Computed values

VSeS (R3̄m) was studied in r2SCAN+rVV10, where its exfoliation energy equals 22.6 meV/Å², its exfoliation energy equals 72 meV/atom, its exfoliation energy from a better stacking equals 22.9 meV/Å², its layer states at Fermi level equals 0.24 per eV per atom and its layer band overlap equals 0.33 eV.

Within r²SCAN, a randomly substituted solid solution of Ga₀.₇₃₃As₀.₂₆₇P (F4̄3m) (remark: The cell didn't keep the structure that is given, since its atoms moved up to 0.9 Å from their sites and it was strained by 7%, so its values are those of a distorted form) is found to have a volume of 21 Å³ per atom.

Within HSE06, a zirconium–zirconium defect pair (ZrSc–ZrSc) in C-type scandium sesquioxide (remark: shallow levels aren't counted) is found to have a highest stable charge of 2 e and a lowest stable charge of -2 e.

népouite (1:1 nickel phyllosilicate) (P31m) was studied in r2SCAN+U+rVV10, where its nearest neighbours (H–O) equals 0.96 Å, its nearest neighbours (Si–O) equals 1.59 Å and its nearest neighbours (Ni–O) equals 2.01 Å.

Within HSE06, an aluminum–fluorine defect pair (Al_Si–Fᵢ) in alpha-quartz silicon(IV) oxide (P3₂21) (remark: Al_Si–F_i(0) can rearrange into a lower defect; Al_Si–F_i can rearrange into a lower defect; F_i can rearrange into a lower defect) is found to have a binding energy (positive if they attract) (between neutral defects) of 1.54 eV.

K on Ba's site in rock-salt BaSe (Fm-3m) was studied in r2SCAN+rVV10 with HSE06 band edges (remark: further charges may be stable), where its unpaired electrons (charge 0) equals 1 and its unpaired electrons (charge -1) equals 0.00.

Within HSE06, a lithium substitutional on magnesium (LiMg) in Mg₃ZnO₄ (Pm3̄m) is found to have a transition level above valence band (0/-1) of 0.09 eV and a transition level below conduction band (0/-1) of 4.12 eV.

The (110) surface of MgMnGe2O6 (C2/c) (ending in O over Mn, from the bulk band edges) was studied in r2SCAN+U, where its electron affinity equals 4.1 eV.

Sr₂CaSbN (110) (P4/mmm) (top layer half a layer of Sr, then CaSbN, from the bulk band edges) was studied in r2SCAN+rVV10 (remark: The ionisation energy lies outside the usual range, so it may be wrong), where its electron affinity equals 1.1 eV.

A calcium–hafnium defect pair (CaAl–HfAl) in AlN (aluminium nitride) was studied in r²SCAN, where its transition level above valence band (+2/+1) equals -0.30 eV, its transition level above valence band (+1/0) equals 0.21 eV and its transition level above valence band (0/-1) equals 4.73 eV.

Within HSE06, a zirconium substitutional on lanthanum (ZrLa) in Ca₂LaNbO₆ (R3) (remark: further charges may be stable) is found to have a transition level above valence band (+1/0) of 4.47 eV and a transition level below conduction band (+1/0) of 0.85 eV.

F on O's site in BaPdTeO6 (P312) was studied in r2SCAN with HSE06 band edges, where its transition level above valence band (+1/0) equals 1.82 eV, its transition level below conduction band (+1/0) equals 1.50 eV, its transition level above valence band (0/-1) equals 2.95 eV and its transition level below conduction band (0/-1) equals 0.37 eV.

Within r²SCAN, the (011) surface of Ba3CaSn2 (Ibam) (ending in Sn over Ba, from the bulk band edges) is found to have an ionization energy of 3.0 eV.

Cu on Ga's site in Cu2GaAlSe4 (I-42m) was studied in r2SCAN with HSE06 band edges (remark: further charges may be stable), where its transition level above valence band (-1/-2) equals 1.12 eV and its transition level below conduction band (-1/-2) equals 0.24 eV.

Within r2SCAN with HSE06 band edges, a missing nitrogen atom (VN) in β-NaFeO2-type magnesium tin nitride (site 4a at 0.09 0.13 0.38, in equilibrium with the phases into which the crystal would decompose) is found to have a formation energy with Fermi level at valence band top (charge +3) of -0.57 eV, a formation energy with Fermi level at valence band top (charge +2) of -0.58 eV, a formation energy with Fermi level at valence band top (charge +1) of -0.38 eV, a formation energy with Fermi level at valence band top (charge 0) of 1.80 eV and a formation energy with Fermi level at valence band top (charge -1) of 4.47 eV.

A missing zinc atom (VZn) in Ca₂ZnN₂ (I4/mmm) was studied in r2SCAN with HSE06 band edges, where its unpaired electrons (charge +3) equals 1, its unpaired electrons (charge +2) equals 2, its unpaired electrons (charge +1) equals 1, its unpaired electrons (charge 0) equals 0.00 and its unpaired electrons (charge -2) equals 0.00.

The (40-1) surface of In2Se5 (C2/m) (ending in Se over Se and In, from the bulk band edges) was studied in r2SCAN+rVV10, where its ionization energy equals 5.8 eV.

Within r2SCAN with HSE06 band edges, F on S's site in KCu4AsS4 (P21) (site 2a at 0.34 0.44 0.95, in the growth that favours it most) is found to have a formation energy with Fermi level at valence band top (charge +1) of 0.76 eV and a formation energy with Fermi level at valence band top (charge -1) of 2.88 eV.

Within HSE06, Cs₄B₉S₉ (001) (P1̄) (top layer Cs, then S, from the bulk band edges) is found to have an electron affinity of 0.4 eV.

A zirconium substitutional on lanthanum (ZrLa) in Ca₄LaO(BO₃)₃ (lanthanum calcium oxoborate) (Cm) was studied in r2SCAN with HSE06 band edges (remark: further charges may be stable), where its unpaired electrons (charge +1) equals 0.00 and its unpaired electrons (charge 0) equals 1.

As on Se's site in InSbSe (Cm) (site 2a at 0.42 0 0.74) was studied in r2SCAN+rVV10 with HSE06 band edges, where its transition level above valence band (+1/-1) equals 0.24 eV and its transition level below conduction band (+1/-1) equals 1.27 eV.

Within r2SCAN+rVV10 with HSE06 band edges, a missing nitrogen atom (VN) in C₂H₄CdN₈O₂ (P1̄) (site 2i at 0.24 0.89 1.0) is found to have a transition level above valence band (+1/0) of 0.81 eV, a transition level below conduction band (+1/0) of 4.03 eV, a transition level above valence band (0/-1) of 3.02 eV and a transition level below conduction band (0/-1) of 1.83 eV.

Within r2SCAN+rVV10, AgC₂O₂ (P2₁/c) is found to have a formation energy of -0.4 eV per atom.

A chromium substitutional on gallium (CrGa) in GaN (gallium mononitride) was studied in r2SCAN with HSE06 band edges, where its zero phonon line (hole capture at charge 0) equals 2.37 eV, its relaxation energy (hole capture at charge 0) equals 0.59 eV, its mean phonon energy (hole capture at charge 0) equals 75 meV, its lower bound on the Huang Rhys factor (hole capture at charge 0) equals 7.9, its classical barrier to nonradiative capture (hole capture at charge 0) equals 1.33 eV and its emission peak if radiative (hole capture at charge 0) equals 1.78 eV.